{"compound": "the reaction H2O* → OH* + H* on Ir(111) precovered with 9.7 O per nm²", "system": "1.03 nm² cell", "method": "harmonic transition-state theory on RPBE//rev-vdW-DF2", "remark": "the layer rearranges into a higher form than its reference, and a lower one may exist; the search may have missed a lower arrangement of the layer; the reactant is unbound in this method, so this means little", "log10 of the forward rate constant in s⁻¹ at 200 °C": -0.4, "log10 of the forward rate constant in s⁻¹ at 300 °C": 1.8, "log10 of the forward rate constant in s⁻¹ at 400 °C": 3.4}
{"compound": "the gas-phase dissociative electron attachment e⁻ + BH2Me → BH2 + CH3⁻", "method": "CCSD(T)//ωB97X-D3(BJ)", "remark": "not checked against measurements", "Eth (thermochemical, 0 K) [eV]": 4.41}
{"compound": "ruthenium (Ru)", "space_group": "P6_3/mmc", "system": "adsorbed atomic O on the (0001) surface, unreconstructed, with the A step (close-packed, with a square microfacet), on the vicinal (01-19) surface with terraces 10.5 Å wide on average, between A and B steps in turn, one O per 8.1 Å of step", "method": "r²SCAN+rVV10 on rescaled PBEsol geometries", "remark": "not checked against measurements; the binding is too near zero to tell its sign", "E_terrace − E_step (total energies at the most stable site of each kind, positive if the step is preferred) [eV]": 0.04, "change in step line energy upon O segregation from the terrace to the step edge [meV/Å]": -5, "log₁₀(θ_step/θ_terrace) for the most favorable step and terrace sites in the dilute Boltzmann limit at 25 °C": 0.7, "log₁₀(θ_step/θ_terrace) for the most favorable step and terrace sites in the dilute Boltzmann limit at 200 °C": 0.4, "log₁₀(θ_step/θ_terrace) for the most favorable step and terrace sites in the dilute Boltzmann limit at 400 °C": 0.3}
{"compound": "fcc Cu(111) with one substitutional Al atom per cell in its top layer", "system": "89 Å² surface cell", "method": "r²SCAN", "remark": "not checked against measurements", "fraction of reflected electrons with conserved in-plane wavevector": 0.77, "fraction of electrons reflected into a different band": 0.00}